Simulation summary

GeSiO4 (space group Pmn21), (100) surface, 8.4 Å film / rev-vdW-DF2 / ionization potential 7.12 eV
BiSb3Se2Te4, neutral Se vacancy (next to 2 Bi and 4 Sb) in a sheet, 20-atom cell / PBEsol / ionization potential 4.44 eV
TiSc2SiO7 (space group Cm), (010) slab, 4.3 Å thick / HSE03 / ionization potential 6.15 eV
AlGaNP (space group P3m1), (11-20) slab, 3.5 Å thick / WC / ionization potential 5.55 eV
BiSb3Te6, sheet / PBEsol+D3(BJ) / ionization potential 5.06 eV
In3P2As (space group Imm2), (100) slab, 4.2 Å thick / r²SCAN+D4 / ionization potential 5.51 eV
sodalite-type magnesium oxide, (001) slab, 6.6 Å thick / HSEsol / ionization potential 5.13 eV [measured: MgO (Fm-3m): ionisation energy 6.7 eV (MIES)]
zinc-blende beryllium telluride, (110) slab, 6.0 Å thick / LAK / ionization potential 5.56 eV